W incorporated on the Sn sublattice (WSn) (site 1 of 2) in rhombohedral S2Sn (space group No. 166) (1-in-12 replacement) was studied in rev-vdW-DF2, where its calculated gap between filled and empty levels equals 0.000 eV. Within PET-OMat-S (machine-learned potential), CsRbLiDyBr6 (space group Pmmm) (remark: doubtful: the cell and its end members may not have kept one structure) is found to have an energy of mixing from Rb2LiDyBr6 and Cs2LiDyBr6 in the P4/mmm structure of 0.202 meV/atom. the monoclinic CoNi2(110) surface (space group No. 15) (10.6 Å thick layer) was studied in DFT-PBEsol, where its density of states within about 0.2 eV of the Fermi level equals 1.305 states/eV per atom, its spin polarisation near the Fermi level equals -73.09 % and its largest spin moment on one atom equals 1.782 μB. Ge incorporated on the In sublattice (GeIn) in tetragonal InIr2Nb2 (space group No. 127) (1-in-6 replacement) was studied in DFT-PBEsol, where its density of states within about 0.4 eV of the Fermi level equals 0.515 states/eV per atom. Within TASK, the cubic Ag3In8Zn(111) surface (space group No. 221) (11.3 Å thick layer) (remark: doubtful) is found to have a density of states within about 0.2 eV of the Fermi level of 0.401 states/eV per atom. Within DFT (r2SCAN), Ti3WAl2C2 (space group P3m1) is found to have a density of states within about 0.4 eV of the Fermi level of 0.372 states/eV per atom. Within DFT (r2SCAN), Cl incorporated on the S sublattice (ClS) in orthorhombic AsCoS (space group No. 31) (1-in-8 replacement) is found to have a lattice constant a of 3.470 Å, a lattice constant b of 4.637 Å, a lattice constant c of 5.562 Å, a mean distance from the doped site to its 4 nearest neighbours of 2.394 Å and a change in volume per atom of 1.500 %. tetragonal CuHfPdSi2 (space group No. 119) was studied in DFT-PBEsol, where its lowest optical phonon at the zone centre (negative if imaginary) equals 105.9 cm⁻¹. A neutral missing S atom (VS) in trigonal AlGaSSe (space group No. 156) (36-atom supercell, referenced to the pure elements) was studied in rVV10, where its formation energy equals 4.0 eV. The (110) surface of Ti3AlO (space group Cmcm) (8.7 Å film) was studied in hybrid DFT (HSE06), where its work function equals 3.5 eV. tetragonal NbNi4Ti3 (space group No. 107) was studied in hybrid DFT (HSE06), where its volume equals 14 Å³ per atom. Within r2SCAN+rVV10, Na4AgI5 (space group R-3m) is found to have a formation energy of -1.4 eV per atom.